With SevenNet-l3i5 (machine-learned potential), we obtain for Al substituting for Mn in L12 MnPt3 (space group Pm-3m) (1 in 8) a substitution energy of -1.04 eV.